First-principles data

With DFT-PBEsol, we obtain for a substitutional nitrogen impurity at the oxygen site (N(O)) (site 1 of 2) in tetragonal HfO₈Si₂Zr [I4̄, no. 82] (1-in-16 replacement) a substitutional energy of 4.97 eV.

Calculations on a substitutional nitrogen impurity at the oxygen site (N(O)) (next to 1 Nb, 1 Pb and 1 Sc) in orthorhombic ScPb₂NbO₆ (scandium lead niobium oxide) [Amm2, no. 38] (8.33% N substitution) with BLYP yield a total spin moment ms of the cell of 1 μB and a maximum local spin moment of 0.548 μB.

With r2SCAN+D4, we obtain for neutral hydrogen at an interstitial site (Hᵢ) in CsCl-type CaTl (supercell size: 32 atoms) a density of states within about 0.4 eV of the Fermi energy of 0.437 states/eV per atom.

Calculations on a neutral vacant chromium site (Va(Cr)) in triclinic NaLiCr₂O₄ (sodium lithium chromium oxide) [P1̄, no. 2] (supercell size: 32 atoms) with DFT-PBE yield an average outward relaxation of the first-neighbor shell around the defect of 0.158 Å and a largest host-atom relaxation distance of 0.226 Å.

Calculations on the (100) surface of tetragonal Li-Ag compound LiAg₃ [I4/mmm, no. 139] (4.0 Å thin film) with DFT (LDA) (remark: doubtful: the k-mesh, or the interpolation on it, may be too coarse) yield a density of states within about 0.2 eV of the Fermi energy of 0.191 states/eV per atom.

With PBE+D3(BJ), we obtain for a neutral selenium-on-silicon antisite (Se(Si)) in orthorhombic silicon diselenide [Ibam, no. 72] (Si-rich limit, 36-atom supercell) an E_f of 3.20 eV.

Calculations on rhombohedral Co₆NiPtSi₈ (cobalt nickel platinum silicide) [R3, no. 146] with DFT-PBEsol yield a density of states within about 0.4 eV of the Fermi energy of 0.360 states/eV per atom.

Calculations on the (112̄0) surface of 2H-silicon (7.6 Å film with H-terminated surfaces) with DFT (LDA) yield a VBM depth below vacuum of 5.04 eV.

Calculations on a substitutional tungsten impurity at the zirconium site (W(Zr)) in rhombohedral CHf₂N₃Zr₂ [R3̄m, no. 166] (1-in-8 replacement) with DFT-PBEsol yield a density of states within about 0.4 eV of the Fermi energy of 0.266 states/eV per atom.

With optB88-vdW, we obtain for an atomically thin sheet of monoclinic MoS₂Se₂W [Cm, no. 8] (layer number N = 1) a hole eff. mass (directional harmonic avg.) of 0.520 mₑ.

With HSEsol, we obtain for a sheet of ZnPbO2 (remark: doubtful) a VBM depth below vacuum of 4.80 eV.

With r2SCAN+D3(BJ), we obtain for the (100) surface of tetragonal zirconium titanate [I4̄m2, no. 119] (3.9 Å thin film) a γ_surf of 0.89 J/m².

Calculations on a substitutional bismuth impurity at the germanium site (Bi(Ge)) in orthorhombic GeO₄Si [C222₁, no. 20] (1-in-4 replacement) with HSE06@PBE yield a calculated largest energy gap near the Fermi level of 3.531 eV, a calculated electronic gap between occupied and empty levels of 1.560 eV, a total spin moment ms of the cell of 1 μB and a maximum local spin moment of 0.173 μB.

With PBE0, we obtain for monoclinic Mn₂O₇PV [Cm, no. 8] a maximum local spin moment of 4.003 μB.

Calculations on the (010) surface of orthorhombic InGaAlAs₃ (indium gallium aluminum arsenide) [Imm2, no. 44] (8.3 Å thin film) with PET-OMat-S (machine-learned potential) yield a γ_surf of 0.55 J/m².

Calculations on the (112̄0) surface of rhombohedral RbLaO₂ (rubidium lanthanum oxide) [R3̄m, no. 166] (3.8 Å thin film) with PBE+D3 yield a conduction band minimum below the vacuum level of 1.15 eV.

With DFT-PBEsol, we obtain for the (112̄0) surface of hexagonal Ru-Ir compound RuIr [P6̄m2, no. 187] (8.1 Å thin film) a γ_surf of 3.70 J/m².

With DFT-r2SCAN, we obtain for a neutral yttrium-on-scandium antisite (Y(Sc)) (site 1 of 3) in monoclinic YSc₃AlN₅ (yttrium scandium aluminum nitride) [Cm, no. 8] (30-atom supercell, referenced to the pure elements) an E_f of 0.99 eV.

With SevenNet-0 (machine-learned potential), we obtain for a neutral vacant gallium site (Va(Ga)) in CGaTi₂ MAX phase (32-atom supercell, referenced to the pure elements) an E_f of 1.94 eV.

With SevenNet-l3i5 (machine-learned potential), we obtain for hexagonal Hf₂N₂S [P6₃/mmc, no. 194] a mean atomic volume of 14.3 Å³ per atom.

Calculations on a substitutional zinc impurity at the aluminum site (Zn(Al)) in rhombohedral In₃AlO₆ (indium aluminum oxide) [R3, no. 146] (1-in-4 replacement) with DFT-PBE yield a total spin moment ms of the cell of 0.999 μB and a maximum local spin moment of 0.098 μB.

Calculations on an atomically thin sheet of monoclinic HfTaSe₄ (hafnium tantalum selenide) [C2/m, no. 12] (layer number N = 1) with DFT-PBE yield an electron work function of 4.80 eV.

Calculations on the (0001) surface of ilmenite CdSnO3 [R-3] (5.0 Å film) with DFT-PBE yield a conduction band minimum below the vacuum level of 3.97 eV.

Calculations on the (010) surface of orthorhombic Au-Cu-Sn compound AuCuSn₂ [Imm2, no. 44] (5.3 Å thin film) with PW91 (remark: doubtful: it includes the strain energy of another functional's geometry) yield a γ_surf of 1.01 J/m².